r²SCAN predicts that In3Ga2AlSb6 in Cm (remark: doubtful: the gap is so narrow that the bands may be crossed or inverted) has a calculated smallest valence-to-conduction band gap at the same k-point of 0.129 eV.
revPBE predicts that Ti3Ca2BaO9 in Cmmm, #65 (keeping the BaSr2Ti3O9 lattice) has a calculated smallest valence-to-conduction band gap at the same k-point of 1.986 eV.